Formula; Case; Method; Remark; Shortest Al–O bond [Å]; d_max(Al–O) [Å]; Surface–adsorbate Al–Si bond length [Å]
OH-terminated amorphous Al2O3 (7.2 OH nm⁻²); "surface Al atom (bonded to 4 O, and to Si of the adsorbate; 1.4 Å below the adsorbate-free surface's top heavy atom) beside reacted SiH2 (turned into H3OSi (with OH from the slab, on Al)), adsorption density 0.90 nm⁻²"; r2SCAN+rVV10; "one small patch, and a learned potential made the glass; the surface is metastable, as it has a lower form; other products may be lower"; 1.77; 2.17; 2.46